DFT results

We ran PBE+D3(BJ) on InVP2I2 in P-6m2 and found that its DOS near EF (about ±0.2 eV) is 0.460 states/eV per atom. When ordered Zr0.5Hf0.5C in #166 is calculated with PET-OMAD-S (machine-learned potential), the volume is 12.5 Å³ per atom.